Calculated properties

At the MACE-MPA-0 (machine-learned potential) level, a neutral missing Pd atom in YPdGa2Al4 (P4/mmm, no. 123) (32-atom supercell, referenced to the pure elements) shows a defect formation energy of 2.9 eV.
At the PBEsol+DMFT level, a neutral missing Fe atom (next to 7 Al and 5 Fe) in Fe3Al4 (C2/m, no. 12) (supercell of 42 atoms) shows a max. long-lived d moment (PM state) of 1.493 μB and a largest instantaneous d-shell moment m_inst of 2.127 μB.
At the AM05 level, CrPt5P (P4/mmm) shows a density of states within about 0.4 eV of the Fermi energy of 0.760 states/eV per atom, a spin polarization near the Fermi level of 69.02 % and a highest spin moment of any atom of 3.056 μB.
At the r2SCAN meta-GGA level, ScTiN (Pnma, no. 62) shows an atomic volume of 14 Å³/atom.
According to HISS, Rh substituting for Ni in Rb3NiO2 (P42/mnm) (1 in 4) has a calculated largest spacing between adjacent energy levels near the Fermi level of 3.133 eV, a calculated occupied-unoccupied gap of 3.133 eV, a total spin magnetic moment of the cell of 5 μB and a highest spin moment of any atom of 1.302 μB.
At the DFT-LDA level, a substitutional W impurity at the Sn site in SnPtSe4 (P-3m1, no. 164) (site fraction 1/4) shows a density of states within about 0.4 eV of the Fermi energy of 0.330 states/eV per atom.
According to DFT-LDA, the ZrMoN2 (010) surface (Pnma, no. 62) (slab thickness = 4.5 Å) (remark: doubtful: it includes the strain energy of another functional's geometry) has a surface energy γ of 2.8 J/m2.
According to r²SCAN+SOC, PdW15 (Cmmm, no. 65) (pair in the middle configuration) has a density of states within about 0.4 eV of the Fermi energy of 0.508 states/eV per atom.
At the r2SCAN meta-GGA level, the (001) surface of MnCoGe (Pnma) (10.5 Å film) shows a surface energy γ of 2.1 J/m2.
According to DFT (PBEsol), the SrMg2As2 (10-11) surface (P-3m1, no. 164) (slab thickness = 13.5 Å) has a surface energy γ of 0.6 J/m2.
At the DFT-LDA level, TiIrGe (Pnma) shows a density of states within about 0.4 eV of the Fermi energy of 0.692 states/eV per atom.
At the vdW-DF-cx level, neutral antisite Ge on the Ga sublattice in ZnGa2GeO6 (P-3m1, no. 164) (40-atom supercell, referenced to the pure elements) (remark: doubtful: it includes the strain energy of another functional's geometry) shows a defect formation energy of 1.8 eV.
According to r²SCAN+SOC, In substituting for Sb in SrAgCu2Sb2 (P-3m1) (1 in 8) has a substitution energy of 0.6 eV.
According to HISS, Sb6SeTe8 (C2/m) has a calculated smallest direct gap of 0.488 eV and a hole effective mass (harmonic mean over directions) of 0.102 m₀.
At the r2SCAN meta-GGA level, the Ti3Rh2Pd (110) surface (P4/mmm, no. 123) (slab thickness = 8.2 Å) shows a workfunction of 4.2 eV.
At the HSE06 hybrid DFT level, the AuAgSn2 (001) surface (P21/m, no. 11) (slab thickness = 14.1 Å) shows a workfunction of 4.1 eV.
According to optB88-vdW, a neutral Nb-on-Zr antisite (next to 1 C and 5 N) in Zr5NbCN5 (P4/mmm) (48-atom cell) has a density of states within about 0.4 eV of the Fermi energy of 0.309 states/eV per atom.
According to r2SCAN meta-GGA, Li2HgBr4 (I-4, no. 82) has an enthalpy of formation of -1.3 eV atom⁻¹.
At the MACE-MPA-0 (machine-learned potential) level, Au2CuAg3In8 (P1, no. 1) shows a Hill shear modulus of 12.59 GPa, a polycrystalline Young's modulus (Hill) of 35.05 GPa, a highest zone-center phonon frequency of the computed cell of 144.6 1/cm, an excess enthalpy over a mechanical mixture of C2/m AuAg2In4 and C2/m AuCu2In4 of 7.253 meV per atom, a polycrystalline Poisson's ratio ν (Hill average) of 0.391 and a vL (polycrystal) of 2.826 km s⁻¹.
At the r²SCAN+SOC level, the (100) surface of LaPdAgSn2 (P4/nmm) (4.6 Å film) (remark: doubtful: it includes the strain energy of another functional's geometry) shows a surface energy γ of 1.0 J/m2.
At the r²SCAN+rVV10 level, a substitutional Fe impurity at the Mn site in manganese(II) sulfide (I-4m2, no. 119) (site fraction 1/16) shows a calculated largest spacing between adjacent energy levels near the Fermi level of 0.829 eV and a calculated occupied-unoccupied gap of 0.768 eV.
According to r²SCAN+rVV10, a neutral Pt interstitial in RaPtBiO6 (P312) (27-atom cell, from the pure elements) has a defect formation energy of 2.4 eV.
At the PET-MAD-S 1.6 (machine-learned potential) level, BaRhPdSb2 (P4/nmm) shows a Hill shear modulus of 30.12 GPa, a polycrystalline Young's modulus (Hill) of 80.75 GPa, an elastic stiffness c11 of 137.1 GPa, an elastic stiffness c12 of 45.34 GPa, an elastic stiffness c13 of 66.65 GPa and an elastic stiffness c33 of 128.5 GPa.
According to r2SCAN meta-GGA, the Nb2WMo (110) surface (Fm-3m, no. 225) (slab thickness = 9.0 Å) has a workfunction of 4.6 eV.